We ran PET-OMat-S (machine-learned potential) on monoclinic BiLaNa₂TeS₃ [Pm] and found that its atomic volume is 27.4 Å3/atom.

When SrZn2Cl5F [Cm] is calculated with AM05, the electron effective mass is 0.65 m₀.

We ran PBEsol on orthorhombic TlRb₂SbO₄ [Imm2] and found that its atomic volume is 22.1 Å3/atom.

We ran PET-OMAD-S (machine-learned potential) on tetragonal NbZrAs [I4/mmm] (-1.6% (001) biaxial strain) and found that its strain energy Es is 7.068 meV atom⁻¹ and its half-trace of the in-plane stress tensor (compression negative) is -4.241 GPa.